DFT results

compound & symmetry & system & functional & remark & ionization potential [eV] \\
\hline
calcium tungsten oxide (Ca$_2$WO$_5$) & #5 & (100) slab, O-terminated, with Ca beneath, from the bulk band edges & r2SCAN meta-GGA & - & 5.70 \\
Tb4N2Se3 & C2/m & (31-2) surface, ending in N over Tb4Se3, from the bulk band edges & r2SCAN meta-GGA & 4f levels left out & 4.69 \\
BaGa$_2$O$_3$S & #44 & (100) slab, Ga$_2$S-terminated, with 2 O beneath, from the bulk band edges & HSE06 hybrid DFT & - & 7.24 \\
Ag2CdSiTeS3 & Cm & (110) surface, ending in half a plane of Cd over S, from the bulk band edges & r2SCAN meta-GGA & - & 5.48 \\
copper gold fluoride (CuAuF$_4$) & #2 & (011) slab, terminated by a half-occupied layer of Cu, with F beneath, from the bulk band edges & r2SCAN meta-GGA & - & 7.81 \\
Ag$_2$HgGeTe$_2$Se$_2$ & #5 & (110) slab, terminated by a half-occupied layer of Hg, with Te beneath, from the bulk band edges & r2SCAN+rVV10 & - & 5.08 \\
Mg4CdS5 & I-4m2 & (001) surface, ending in half a plane of Cd over S, from the bulk band edges & r2SCAN meta-GGA & - & 6.23 \\
spinel Lu$_2$CdS$_4$ & - & (100) slab, terminated by a half-occupied layer of Cd, with 2 S beneath, from the bulk band edges & HSE06 hybrid DFT & - & 6.40 \\
zinc ultraphosphate (ZnP$_4$O$_{11}$) & #2 & (010) slab, terminated by a half-occupied layer of O, with O, a half-occupied layer of O and P$_2$O$_2$ beneath, from the bulk band edges & HSE06 hybrid DFT & - & 10.86 \\
Ba$_2$NCl & #166 & (0001) slab, terminated by a half-occupied layer of Cl, with Ba beneath, from the bulk band edges & HSE06 hybrid DFT & - & 5.07 \\
Al2TeSe4 & I4/m & (110) surface, ending in half a plane of Te over Se, from the bulk band edges & r2SCAN+rVV10 & - & 5.35 \\
AuSiP & #160 & (11-20) slab, AuSiP-terminated, with AuSiP beneath, from the bulk band edges & HSE06 hybrid DFT & - & 6.10 \\
chalcopyrite CuBSe$_2$ & #122 & (110) slab, Se-terminated, with CuB beneath, from the bulk band edges & HSE06 hybrid DFT & - & 5.39 \\
SrPt2S4 & P21/m & (001) surface, ending in half a plane of Sr2S2 over S, from the bulk band edges & HSE06 hybrid DFT & - & 4.09 \\
chalcopyrite magnesium silicon arsenide & #122 & (101) slab, terminated by a half-occupied layer of As, with Mg beneath, from the bulk band edges & HSE06 hybrid DFT & - & 4.97 \\
Cu2Ga2Te3S & C2 & (11-1) surface, ending in Cu over Te, from the bulk band edges & HSE06 hybrid DFT & - & 5.29 \\
CdGeAsP & #24 & (001) slab, terminated by a half-occupied layer of As, with CdGe beneath, from the bulk band edges & HSE06 hybrid DFT & - & 5.41 \\
bismuth scandate (BiScO$_3$) & #12 & (100) slab, O-terminated, with Bi beneath, from the bulk band edges & r2SCAN meta-GGA & - & 5.18 \\
magnesium bismuth antimonide (Mg$_3$BiSb) & #156 & (10-11) slab, Mg-terminated, with Sb beneath, from the bulk band edges & r2SCAN+rVV10 & - & 3.65 \\
monoclinic indium germanate & - & (010) slab, In-terminated, with 2 O beneath, from the bulk band edges & HSE06 hybrid DFT & - & 8.39 \\
Sr2Cu2ZnO2S2 & I4/mmm & (103) surface, ending in Sr over Cu, from the bulk band edges & r2SCAN meta-GGA & - & 2.84 \\
lutetium copper oxide (LuCuO$_2$) & #166 & (01-15) slab, terminated by a half-occupied layer of LuO$_2$, with Cu beneath, from the bulk band edges & HSE06 hybrid DFT & - & 6.03 \\
calcium gallium arsenide (Ca$_3$Ga$_2$As$_4$) & #58 & (010) slab, Ca-terminated, with As beneath, from the bulk band edges & HSE06 hybrid DFT & - & 3.06 \\
SnVO(PO$_4$) & #2 & (001) slab, SnO-terminated, with O beneath, from the bulk band edges & HSE06 hybrid DFT & - & 5.30 \\
Zn3N2 & Ia-3 & (110) surface, ending in Zn over Zn2N, from the bulk band edges & r2SCAN meta-GGA & - & 4.32 \\
CoNb$_2$(P$_2$O$_7$)$_3$ & #14 & (010) slab, O-terminated, with O, a half-occupied layer of O and O beneath, from the bulk band edges & HSE06 hybrid DFT & - & 8.98 \\
Pb2CrF7 & P21/c & (10-2) surface, ending in F over F, F and F, from the bulk band edges & r2SCAN+U & - & 7.10 \\
Cu$_2$MgSiS$_4$ & #121 & (105) slab, Cu-terminated, with S and Mg beneath, from the bulk band edges & HSE06 hybrid DFT & - & 5.91 \\
strontium niobium nitride (Sr$_2$NbN$_3$) & #15 & (001) slab, N-terminated, with Sr beneath, from the bulk band edges & HSE06 hybrid DFT & - & 4.83 \\
strontium zinc oxide (SrZnO$_2$) & #62 & (001) slab, O-terminated, with SrZn beneath, from the bulk band edges & HSE06 hybrid DFT & - & 6.37 \\
rubidium chromate (Rb$_2$CrO$_4$) & #62 & (001) slab, Rb-terminated, with 2 O beneath, from the bulk band edges & HSE06 hybrid DFT & - & 6.37 \\
orthorhombic lanthanum cuprate & - & (110) slab, La-terminated, with O beneath, from the bulk band edges & HSE06 hybrid DFT & - & 3.71 \\